DFT results

## Ni4Zn3Ga2 (C2/m)
r2SCAN meta-GGA results
plasma frequency: 5.99 eV
rms Fermi velocity: 6.91 ×10⁵ m/s
resistivity times mean free path: 10.5 ×10⁻¹⁶ Ω m²
lowest plasma frequency: 4.73 eV
highest plasma frequency: 7.29 eV
resistivity times mean free path along best axis: 7.29 ×10⁻¹⁶ Ω m²

## NaFeAs2O7 (C2, No. 5)
r2SCAN+U shifted to the HSE06 gap results
refractive index at long wavelengths: 1.83
electronic permittivity: 3.35
refractive index at 589 nm: 1.87
birefringence at long wavelengths: 0.035
birefringence at 589 nm: 0.036
Abbe number: 25

## ZrMnGa2 (P4/mmm, No. 123)
r2SCAN meta-GGA results
formation energy: -0.45 eV per atom

## Sr2FeMoO6 (P21/c)
r2SCAN+U results
electrons per atom (filled shells, Fe 3d): 5.7
band centre from the valence band top (filled shells, Fe 3d): -6.76 eV
electrons per atom (filled shells, Mo 4d): 3.5
band centre from the valence band top (filled shells, Mo 4d): -5.29 eV
electrons per atom (filled shells, O 2p): 5.1
band centre from the valence band top (filled shells, O 2p): -3.91 eV

## C4H12Mo5N2O16 (C2/c, No. 15)
r2SCAN+U+rVV10 results
electrons per atom (filled shells, C 2p): 2.9
band centre from the valence band top (filled shells, C 2p): -4.78 eV
electrons per atom (filled shells, O 2p): 4.7
band centre from the valence band top (filled shells, O 2p): -2.25 eV

## Ba8PtAu2In (P2/m)
r2SCAN meta-GGA results
formation energy: -0.52 eV per atom

## SrCa2SbO6 (R-3, No. 148)
HSE06 hybrid DFT results
sizes of the largest moments within atomic spheres (O): 0.16 μB

## SrCaPt2Zn (Imm2)
r2SCAN meta-GGA results
electrons per atom (filled shells, Pt 5d): 9.4
band centre from the Fermi level (filled shells, Pt 5d): -3.12 eV
electrons per atom (filled shells, Zn 3d): 10
band centre from the Fermi level (filled shells, Zn 3d): -7.37 eV